Crystal & Symmetry & Case & Functional & ¹³C isotropic hyperfine parameter a$_{iso}$ [MHz] & Dipolar part of the ¹³C hyperfine interaction, (A∥ − A$_{iso}$)/2 [MHz] & Voronoi atomic spin population ρ [electrons] & Site-projected net spin of s character (PAW sphere) [electrons] & Integrated p spin density inside the atomic PAW sphere [electrons] \\
\hline
4H-SiC & P63mc & Ge on Si's site next to a vacancy of C, 4H polytype, charge -1, spin 1/2, on the hexagonal site of C and the hexagonal site of Si, about C1 symmetry, nucleus: C with 4 Si at 1.87 to 1.91 Å, 4.74 Å from the atom with the most spin & HSE06 & 23.3 & 3.95 & 0.038 & 0.004 & 0.021 \\